{"compound": "Be2TeSe", "space_group": "#33", "system": "(120) surface", "method": "r²SCAN+rVV10", "surface energy [J/m2]": 0.57}
{"compound": "Bi4As4O11S", "space_group": "#7", "system": "(11-1) surface", "method": "r²SCAN+D4", "surface energy [J/m2]": 0.55}
{"compound": "Zn4Ga3B3O13", "space_group": "#218", "system": "(211) surface", "method": "r2SCAN", "surface energy [J/m2]": 1.31}
{"compound": "KCdP3", "space_group": "P212121", "system": "(111) surface", "method": "r2SCAN", "remark": "may be polar", "surface energy [J/m2]": 0.43}
{"compound": "Cs2GeSi", "space_group": "I-4c2", "system": "(112) surface", "method": "r2SCAN", "surface energy [J/m2]": 0.19}
{"compound": "Cs2LiAs7", "space_group": "#160", "system": "(01-15) surface", "method": "r²SCAN+rVV10", "remark": "perhaps lowered by a distortion", "surface energy [J/m2]": 0.26}
{"compound": "Fe2CoNi", "space_group": "Pmmm", "system": "(001) surface", "method": "r2SCAN", "surface energy [J/m2]": 2.40}
{"compound": "Li2ZnGa", "space_group": "F-43m", "system": "(110) surface", "method": "r2SCAN", "surface energy [J/m2]": 0.94}
{"compound": "MgAl2Te4", "space_group": "#166", "system": "(0001) surface", "method": "r²SCAN+rVV10", "surface energy [J/m2]": 0.11}
{"compound": "TiNb2C3", "space_group": "#164", "system": "(01-12) surface", "method": "r2SCAN", "surface energy [J/m2]": 1.63}
{"compound": "vanadium dioxide", "space_group": "#12", "system": "(20-1) surface", "method": "r2SCAN", "surface energy [J/m2]": 0.39}
{"compound": "ZrNb2C3", "space_group": "#129", "system": "(111) surface", "method": "r2SCAN", "surface energy [J/m2]": 1.76}